Q: What does HISS give for V_O with added Cl near the a-SiO<sub>2</sub>/a-InGaZnO<sub>4</sub> interface (model 2) (5.7 Å into the amorphous SiO2 from interface 1) (remark: one site in one model; one charge is only metastable; the same calculation in HSE06 missed its lab check)?
A: The ε(+1/0) − E<sub>VBM</sub>, a-InGaZnO<sub>4</sub> is 4.30 eV.

Task: estimate the DFT-r2SCAN result for V_O+SH near the interface of amorphous Al<sub>2</sub>O<sub>3</sub> on amorphous InGaZnO<sub>4</sub> (0.6 Å into the amorphous Al2O3 from interface 1) (remark: one site in one model; the glass itself may hold the carrier; the passivant doesn't stay bonded at the defect; includes a wider rearrangement of the stack; the same calculation in HSE06 missed its lab check).
Answer: ε(+3/+1) − E<sub>VBM</sub>, a-InGaZnO<sub>4</sub> 0.87 eV